DFT results

Formula; Space group; System; Theory; Remark; Result
CoCu; P2/m; (001) surface, 12.1 Å film; PBE; -; work function φ 4.90 eV
Hf3S4; C2/m; (001) surface, 5.6 Å film; PBEsol; -; specific surface energy 0.51 J m⁻²
hexagonal close-packed Tc(0001) surface; -; d_slab = 13.2 Å; PBEsol; -; electronic DOS in a window of about ±0.2 eV centered on the Fermi energy 0.792 states/eV per atom
B2 ScRu; Pm-3m; (110) surface, 9.1 Å film; PBEsol; -; electronic DOS in a window of about ±0.2 eV centered on the Fermi energy 0.976 states/eV per atom
MoN; P6_3/mmc; neutral Vac_N defect, 32-atom host supercell; PBEsol; -; "mean radial shift ⟨Δr⟩ of the defect's first neighbours (negative if inward) 0.001 Å; maximum change in position of a host atom 0.058 Å"
ordered Mg0.5Zn0.5O(100) surface; Pmn2_1; d_slab = 5.0 Å; PET-OMAD-S (machine-learned potential); -; specific surface energy 1.28 J m⁻²
AgMg14Sb; P-6m2; neutral Mg_i defect, 32-atom host supercell; LDA; -; electronic DOS in a window of about ±0.4 eV centered on the Fermi energy 0.346 states/eV per atom
GeSb2Te4; R3m; sheet, 1 layer; rev-vdW-DF2; -; "nearest-neighbor distance averaged over all atoms 2.979 Å; out-of-plane distance between the outermost atoms 11.10 Å; cell parameter a 4.241 Å"
AsCaFe2P(100) surface; I4mm; d_slab = 7.8 Å; PBE; doubtful; "nearest-neighbor distance averaged over all atoms 2.334 Å; vertical distance between the film's topmost and bottommost nuclei 6.343 Å; minimum distance between any two atoms 2.095 Å"
rutile HfO2(001) surface; P4_2/mnm; d_slab = 9.6 Å; LDA; -; valence band maximum below the vacuum level 6.44 eV
HfMoCN; P3m1; -; MACE-MPA-0 (machine-learned potential); -; mean atomic volume 11.3 Å³/atom
AlAs3Ni4; P-6m2; Sn_Al defect, 1/4 substitution; PBEsol; -; "cell parameter a 3.620 Å; unit-cell parameter c 9.841 Å; average distance from the dopant site to its 6 nearest neighbors 2.509 Å; relative change in volume per atom 1.439 %"
NbCrP; Pnma; Zr substituting for Nb, 12.5% Zr; PBE; -; average distance from the dopant site to its 13 nearest neighbors 2.863 Å
Al5BaO9; P6_3/mmc; C_O defect (site 1 of 3), 1/18 substitution; PBEsol; doubtful: it includes the strain energy of another functional's geometry; substitution energy 8.33 eV
ordered Hf0.5Zr0.5O2(010) surface; Pc; d_slab = 15.1 Å; BLYP; doubtful: it includes the strain energy of another functional's geometry; specific surface energy 1.64 J m⁻²
Bi4Sb2Te9; -; neutral Bi-on-Sb antisite in a sheet, 30-atom cell; PBEsol; -; valence band maximum below the vacuum level 5.19 eV